First-principles data

Rb2K2Ag2AsP (space group P1) (P1 order with 67% unlike pairs) was studied in MACE-MPA-0 (machine-learned potential), where its volume equals 31.1 Å³/atom. Mn2Co3PtNi2 (space group Pmm2) was studied in MACE-MPA-0 (machine-learned potential), where its bulk modulus equals 178 GPa.